Computed values

[r2SCAN] diffusion of the O interstitial or interstitialcy along the Σ5 (210)[001] symmetric tilt grain boundary in rock-salt TiN (remark: not checked against measurements): energy change on moving the defect from bulk TiN to the boundary (negative if energetically favourable) = -5.42 eV